Calculated properties

Formula & Space group & Case & Theory & Remark & Result \\
\hline
Ni$_{3}$Ag$_{5}$ & Cmmm & ferromagnetic order & MS-PBEl & doubtful & spin polarisation near the Fermi level -42.94 % \\
In$_{2}$TeSe & P3m1 & - & PBEsol+D3 & - & formation energy from the elements -0.37 eV atom⁻¹ \\
Pb$_{2}$Nd$_{2}$ZnW$_{2}$O$_{12}$ & R-3 & - & DFT (r2SCAN) & - & magnetization M 0.32 Bohr magnetons per atom \\
Ge$_{3}$SnSe$_{2}$Te$_{2}$ & P4mm & - & DFT (LDA) & - & theoretical lowest direct bandgap 0.373 eV \\
RuPdNi$_{2}$B$_{2}$ & Fmm2 & ε$_{biax}$ = -2.4% in the (010) plane & SCAN & doubtful: the average over energy may be far from the value at the Fermi level itself, and can even change the other way & density of states N(E) averaged over approximately E$_{F}$ ± 0.2 eV 0.404 states/eV per atom \\
Cr$_{2}$TiTe$_{2}$Se$_{2}$ & Cm & - & hybrid DFT (HSE06) & - & maximum atom-resolved spin moment 3.505 μB \\
CuZnP$_{2}$O$_{7}$ & C2 & - & hybrid DFT (HSE06) & - & magnetization M 0.09 Bohr magnetons per atom \\
CoPtNi$_{2}$Si$_{4}$ & I4mm & ε$_{biax}$ = -2.4% in the (001) plane & HISS & - & theoretical VBM–CBM gap 0.00 eV \\
zinc-blende cobalt mononitride & - & - & DFT (PBEsol) & doubtful: two programs disagree under PBEsol & index of refraction n for 589 nm light 2.394; extinction coefficient at 193 nm 1.631 \\
V$_{2}$SSe$_{3}$ & Pmn2$_{1}$ & - & rev-vdW-DF2 & - & magnetization M 0.18 Bohr magnetons per atom \\
Mg$_{3}$Hg$_{2}$Se$_{5}$ & I-4m2 & - & HSEsol & - & theoretical VBM–CBM gap 1.32 eV \\
Y$_{2}$Ni$_{2}$Al & Immm & - & DFT (r2SCAN) & - & unit-cell parameter a 4.158 Å; unit-cell parameter b 5.383 Å; c-axis lattice parameter 8.345 Å; D$_{calc}$ 5.729 g/cc; nearest-neighbor distance averaged over all atoms 2.658 Å \\